First-principles data

[HSE06 on r2SCAN geometries] amorphous phase of In-Ga-Zn-O with 4:1:1 cation stoichiometry, H atom (neighbours In at 1.95 Å (which has 5 O), In at 2.03 Å (5 O); nearest O at 2.72 and 2.76 Å) at an O vacancy holding two H (charge +2; as one H on metal and a hydroxyl; the missing O was bonded to 4 In; nearest metals In at 2.1 Å, In at 2.3 Å, In at 2.5 Å, In at 2.6 Å and Ga at 3.3 Å) (remark: such values missed their lab check, which had only other elements; a learned potential made the glass): ²H quadrupole coupling constant C_Q = -0.027 MHz, asymmetry parameter of the nuclear quadrupole interaction = 0.65
[LC-ωPBE-D3(BJ)/SMD//B3LYP-D4] the aqueous cleavage of the Si-O bond of Si(OH)2-O in the ring Si(OH)2O(SiH2O)3 (a cluster model of SiO2) by HF with HCl, 3 further explicit waters, etchant at 1 mol/L, its parts already together, associative path (remark: this method missed its lab check; in ωB97M-V/SMD it lies below a neighboring minimum, so is no barrier from that side): Gibbs energy ΔG of transition state 3 (hydrogen transfer step) with respect to infinitely separated reactants at 25 °C = 44.0 kJ/mol, G_rel of the 4th TS (Si–O bond-breaking step, 25 °C, separated reactants as reference) = 45.8 kJ/mol
[DFT (PBEsol)] otherwise hydrogen-covered silicon (111) face, band of the symmetric Si-H stretch of SiH3 bonded to Si (one mode per cell) at the reacting site after the step Si2H6(g) → Si2H5* + H* (at two neighbouring top atoms (bare Si and bare Si)), computational cell 1.2 nm² in area (remark: not checked against measurements; the product may have lower forms; rough, from few k-points): IR band intensity per simulation cell (sum over both field directions parallel to the surface) = 12 km/mol
[RPBE-D3//r2SCAN+rVV10] AlEt3 adsorbed on hydroxylated β-Ga2O3(010), with 5.8 terminal OH and 5.8 bridging OH per nm², molecular adsorption, coverage 0.73 nm⁻² (remark: not checked against measurements; counts from the monomer, though the vapour can be largely dimers): adsorbate binding energy Eb (more negative = stronger binding) = -1.58 eV
[r2SCAN meta-GGA] amorphous phase of In-Ga-Zn-O with 3:1:1 cation stoichiometry, O atom (neighbours Zn at 1.86 Å (which has 3 O), Zn at 1.93 Å (4 O), Zn at 1.94 Å (4 O); 3.38 Å from the defect) at an O vacancy with one H 3.9 Å away (charge -1; as H on metal; the missing O was bonded to 2 In and 1 Zn; the metals nearest to the vacant site are Ga at 1.1 Å, Zn at 1.8 Å, Zn at 2.0 Å, In at 3.3 Å and Zn at 3.4 Å) (remark: not checked against measurements; a learned potential made the glass; it may ionize in a larger cell; metals trap two of the electrons, and in HSE06 such forms are almost never as stable as charge +1; without the cell's charged background, about 0.2 eV higher per unit of positive charge; with the core hole its sign may differ): O 1s binding energy shift without final-state effects, relative to the O average in the defect-free film = -0.47 eV, O 1s BE shift (initial state only, same atom, defective minus pristine) = -0.85 eV
[r2SCAN+rVV10] β-Si3N4(0001) (NH2: 6.0 nm⁻², NH: 6.0 nm⁻²), etch step (*N)2(*NH)Si(CH3) + H2O(g) → (*N)2(*NH)Si(OH) + CH4(g) (H2O replacing CH3), simulation box with 1.50 nm² in-plane area (remark: not checked against measurements): adsorption energy E_ads before reaction (negative = exothermic) = -0.56 eV, ΔE (separated reactants → separated products) = -1.60 eV, reaction energy ΔEr (free reactants to adsorbed products, desorption excluded) = -1.75 eV, energy required to desorb the volatile reaction product = 0.15 eV
[r2SCAN ΔSCF on HSE06 geometries] SiO2 on (11-20) 4H-SiC, Si atom (bonded to 1 O at 1.83 Å and 3 C at 1.85 to 1.86 Å; 1.9 Å from the defect's centre; 2.3 Å into the 4H-SiC from the interface) at a C vacancy (charge +1; spin moment 1 μB; 2.2 Å into the 4H-SiC from the interface) in a stack (remark: atoms' shifts narrowly missed their lab check; one small model of the interface; the mean of any spin-split line; atoms move off their sites; the frozen core made Si's shifts 12% too large in test molecules): Si 2p CLS vs. the mean BE inside defect-free 4H-SiC = 1.49 eV
[PBEsol on rescaled r2SCAN geometries] Ti [P63/mmc], free-standing 5.1 nm thick (0001) film, 22 atomic layers (remark: not checked against measurements): energy per atom relative to the bulk crystal at 0 K = 0.090 eV/atom, surface excess energy based on nominal area at 0 K = 2.17 J/m2